First-principles data

When an inhibitor layer of ethanol (bound by EtOH + OH* → C2H5O* + H2O) on amorphous TiO2 with 4.1 OH per nm² (1.46 nm² cell) is calculated with r2SCAN+rVV10 (remark: this method missed its lab check on layers' densities and losses; one patch of a glass that a learned potential made; sensitive to the site), the incremental reaction energy per molecule from 0 to 0.7 molecules per nm² is -0.41 eV, the incremental reaction energy per molecule from 0.7 to 1.4 molecules per nm² is -0.32 eV, the incremental reaction energy per molecule from 1.4 to 2 molecules per nm² is -0.22 eV, the incremental reaction energy per molecule from 2 to 2.7 molecules per nm² is 0.00 eV, the incremental reaction energy per molecule from 2.7 to 3.4 molecules per nm² is 0.04 eV and the incremental reaction energy per molecule from 3.4 to 4.1 molecules per nm² is 0.09 eV.
We ran transition-state theory on ωB97M-V//r2SCAN+rVV10 on tricarbonyl(trimethylenemethane)ruthenium adsorbed on a full inhibitor layer of 2,2,6,6-tetramethyl-3,5-heptanedione (enol) (bound by Hthd + NH2* → C11H19O2* + NH3; 1.7 per nm²) on amorphous Si3N4 with 4.3 NH2 and 4.3 NH per nm² (1.16 nm² cell) (remark: not checked against measurements; one patch of a glass that a learned potential made; the slab has a lower form; with estimated vibrations) and found that its base-10 logarithm of the rate constant for desorption of the intact molecule in s⁻¹ at 150 °C is 11.8 and its base-10 logarithm of the rate constant for desorption of the intact molecule in s⁻¹ at 250 °C is 12.9.
When an In atom (bonded to 6 O; to 5 O without the defect; 1.65 Å from the defect) at an O vacancy (charge +2; the missing O was bonded to 3 In; nearest metals In at 1.7 Å, In at 2.3 Å, In at 2.4 Å, In at 3.1 Å and In at 3.3 Å) in amorphous phase of In-Ga-Zn-O with 10:1:1 cation stoichiometry is calculated with r²SCAN (remark: such values missed their lab check, which had only other elements; a learned potential made the glass; includes a lasting rearrangement of the glass), the C_Q(¹¹⁵In) is 265 MHz and the EFG tensor asymmetry is 0.16.
When HfCl<sub>4</sub> on bare CoSi<sub>2</sub>(111) terminated by a Si-Co-Si trilayer (coverage 0.91 per nm², reacted: split into HfCl3 (on Co and Si) and Cl (on Co and Si), 1 Hf-Cl bond opened) is calculated with vdW-DF2 (remark: not checked against measurements; other products may be lower), the reaction energy for chemisorption from the gas, with reaction at the surface (negative = exothermic) is -0.49 eV.
When orthorhombic CuSiTi in Pnma, no. 62 (r2SCAN-optimized geometry with lattice parameters b < a < c) is calculated with LAK + Boltzmann transport with a constant mean free path (remark: the same calculation in r2SCAN missed its lab check), the normal Hall coefficient at 295 K (low field along a, negative for n-type conduction) is 1.95 ×10⁻¹⁰ m³/C, the ordinary low-field Hall coefficient R<sub>H</sub> for B ∥ b at 295 K (negative for electrons) is 5.47 ×10⁻¹⁰ m³/C, the low-field ordinary R<sub>H</sub> (295 K, H ∥ c) is 1.43 ×10⁻¹⁰ m³/C and the ordinary ⟨R<sub>H</sub>⟩ (295 K, B → 0, orientation average) is 2.95 ×10⁻¹⁰ m³/C.
When a recoiling Si atom in Si in Fd-3m (bonded to 4 Si, 144-atom cell at 0 K, kicked along [-1 0.03 0.54], 40° from pointing at a bonded neighbour, on a line that passes 1.1 Å from the Si atom 3.7 Å ahead) is calculated with r2SCAN molecular dynamics, the peak displacement of the struck atom (20.6 eV recoil) is 3.04 Å, the peak displacement of the struck atom (22.6 eV recoil) is 3.09 Å, the peak displacement of the struck atom (24.8 eV recoil) is 3.13 Å, the peak displacement of the struck atom (29.7 eV recoil) is 3.77 Å, the peak displacement of the struck atom (32.6 eV recoil) is 3.81 Å and the peak displacement of the struck atom (35.7 eV recoil) is 4.90 Å.
When Zn<sub>i</sub> in tetragonal BTO in P4mm, no. 99 (each chemical potential set to the energy per atom of the pure element) is calculated with r2SCAN with HSE06 band edges (remark: the perfect host is probably unstable at 0 K; a lower state may be missing; not checked against measurements), the ΔH<sub>f</sub> (E<sub>F</sub> = E<sub>VBM</sub> + E<sub>g</sub>/2) is 1.44 eV and the most stable charge state with the Fermi level at midgap is 2 e.
We ran ωB97X-D3(BJ) on gaseous CuF⁺ (doublet, cation of: copper monofluoride) and found that its energy of zero-point vibrations is 0.042 eV and its harmonic wavenumber (ω<sub>e</sub>) is 685 cm-1.